Calculated properties

Compound & Symmetry & System & Theory & Result \\
\hline
hexagonal Ru (ruthenium) & P6₃/mmc, no. 194 & mode I cleavage on (011̄2), cut across the 0.53 Å interlayer gap & r2SCAN & rigid separation energy (at a rigid opening of 0.15 Å) 0.203 J/m²; rigid separation energy (at a rigid opening of 0.3 Å) 0.682 J/m²; rigid separation energy (at a rigid opening of 0.45 Å) 1.287 J/m²; rigid separation energy (at a rigid opening of 0.53 Å) 1.627 J/m²; rigid separation energy (at a rigid opening of 0.6 Å) 1.926 J/m²; rigid separation energy (at a rigid opening of 0.8 Å) 2.752 J/m² \\
MgO & Fm-3m & cleavage on the (210) plane, cut between atomic planes 0.94 Å apart, with Mg and O outermost on both sides & r2SCAN & rigid separation energy (at a rigid opening of 0.15 Å) 0.148 J/m²; rigid separation energy (at a rigid opening of 0.3 Å) 0.487 J/m²; rigid separation energy (at a rigid opening of 0.45 Å) 0.908 J/m²; rigid separation energy (at a rigid opening of 0.51 Å) 1.085 J/m²; rigid separation energy (at a rigid opening of 0.6 Å) 1.349 J/m²; rigid separation energy (at a rigid opening of 0.8 Å) 1.907 J/m² \\
MoSi2 & I4/mmm & cleavage on the (110) plane, C11b structure, cut between atomic planes 2.26 Å apart, with Mo and Si outermost on both sides & r2SCAN & rigid separation energy (at a rigid opening of 0.15 Å) 0.167 J/m²; rigid separation energy (at a rigid opening of 0.3 Å) 0.562 J/m²; rigid separation energy (at a rigid opening of 0.45 Å) 1.064 J/m²; rigid separation energy (at a rigid opening of 0.53 Å) 1.349 J/m²; rigid separation energy (at a rigid opening of 0.6 Å) 1.598 J/m²; rigid separation energy (at a rigid opening of 0.8 Å) 2.282 J/m² \\
cubic Al (aluminum) & Fm3̄m, no. 225 & (111) cleavage with In replacing Al atoms at the fracture plane, 3.63 In atoms/nm² (1 per 4 primitive surface cells), charge-neutral supercell, cleaved between atomic layers 2.30 Å apart & r2SCAN & rigid separation energy (at a rigid opening of 0.25 Å) 0.126 J/m²; rigid separation energy (at a rigid opening of 0.45 Å) 0.323 J/m²; rigid separation energy (at a rigid opening of 0.65 Å) 0.528 J/m²; rigid separation energy (at a rigid opening of 0.9 Å) 0.752 J/m²; rigid separation energy (at a rigid opening of 1.4 Å) 1.074 J/m²; rigid separation energy (at a rigid opening of 2.2 Å) 1.339 J/m² \\
cubic Cu (copper) & Fm3̄m, no. 225 & (111) cleavage with Ag replacing Cu atoms at the fracture plane, 4.52 Ag atoms/nm² (1 per 4 primitive surface cells), charge-neutral supercell, cleaved between atomic layers 2.06 Å apart & r2SCAN & rigid separation energy (at a rigid opening of 0.25 Å) 0.249 J/m²; rigid separation energy (at a rigid opening of 0.45 Å) 0.626 J/m²; rigid separation energy (at a rigid opening of 0.65 Å) 1.018 J/m²; rigid separation energy (at a rigid opening of 0.9 Å) 1.455 J/m²; rigid separation energy (at a rigid opening of 1.4 Å) 2.084 J/m²; rigid separation energy (at a rigid opening of 2.2 Å) 2.585 J/m² \\
Pd2Al3 & P-3m1 & cleavage on the (0001) plane, D513 structure, cut between atomic planes 1.50 Å apart, with Al outermost on both sides & r2SCAN & rigid separation energy (at a rigid opening of 1.4 Å) 2.357 J/m²; rigid separation energy (at a rigid opening of 1.9 Å) 2.848 J/m²; rigid separation energy (at a rigid opening of 2.6 Å) 3.144 J/m²; rigid separation energy (at a rigid opening of 3.6 Å) 3.315 J/m²; rigid separation energy (rigidly separated, far apart) 3.325 J/m² \\
monoclinic HfO₂ (hafnia) & P2₁/c, no. 14 & mode I cleavage on (100), baddeleyite-type, setting with a < b < c and β = 100°, cut at an interlayer spacing of 0.72 Å, O termination on both faces & r2SCAN & rigid separation energy (at a rigid opening of 1.4 Å) 4.015 J/m²; rigid separation energy (at a rigid opening of 1.9 Å) 4.527 J/m²; rigid separation energy (at a rigid opening of 2.6 Å) 4.818 J/m²; rigid separation energy (at a rigid opening of 3.6 Å) 4.940 J/m²; rigid separation energy (rigidly separated, far apart) 4.973 J/m² \\
hexagonal SiC (silicon carbide) & P6₃mc, no. 186 & mode I cleavage on (101̄1), 4H polytype, cleaved between atomic layers 0.48 Å apart, giving one Si-terminated and one C-terminated surface & r2SCAN & rigid separation energy (at a rigid opening of 1.4 Å) 6.889 J/m²; rigid separation energy (at a rigid opening of 1.9 Å) 7.808 J/m²; rigid separation energy (at a rigid opening of 2.6 Å) 8.127 J/m²; rigid separation energy (at a rigid opening of 3.6 Å) 8.237 J/m² \\